r²SCAN+rVV10 predicts that ZnCd<sub>2</sub>Te<sub>3</sub> (Cc, No. 9) has an avg. on-site spring constant k of Cd of 78 N/m, an avg. on-site spring constant k of Zn of 82 N/m and an avg. on-site spring constant k of Te of 112 N/m.
r²SCAN+rVV10 predicts that SnAg<sub>2</sub>Te<sub>2</sub>S (Cmc2<sub>1</sub>, No. 36) has an avg. on-site spring constant k of Ag of 49 N/m, an avg. on-site spring constant k of Sn of 155 N/m, an avg. on-site spring constant k of Te of 105 N/m and an avg. on-site spring constant k of S of 104 N/m.
r²SCAN predicts that LuCs<sub>2</sub>F<sub>5</sub> (C2/m, No. 12) has an avg. on-site spring constant k of Cs of 36 N/m, an avg. on-site spring constant k of Lu of 309 N/m and an avg. on-site spring constant k of F of 80 N/m.
r²SCAN+U gives VZrSi<sub>2</sub>O<sub>7</sub> (C2, No. 5) an avg. on-site spring constant k of Zr of 368 N/m, an avg. on-site spring constant k of V of 183 N/m, an avg. on-site spring constant k of Si of 726 N/m and an avg. on-site spring constant k of O of 318 N/m.